| compound | symmetry | method | result |
|---|---|---|---|
| Nb2PtSe6 | C2/m, monoclinic | r2SCAN+rVV10 | C46 -4.8 GPa |
| SrIn2(P2O7)2 | C2/c, monoclinic | DFT-r2SCAN | C44 54.9 GPa; C55 31.8 GPa; C66 43.9 GPa; C15 3.8 GPa; C25 7.4 GPa; C35 -2.7 GPa |
| NaTiVS4 | Cm, monoclinic | DFT-r2SCAN | C44 39.9 GPa; C55 10.8 GPa; C66 12.5 GPa; C15 1.7 GPa; C25 -0.7 GPa; C35 -13.2 GPa |
| MnAu5Zn6 | Immm, orthorhombic | DFT-r2SCAN | C11 152 GPa; C12 116 GPa; C13 95.7 GPa; C22 141 GPa; C23 116 GPa; C33 155 GPa |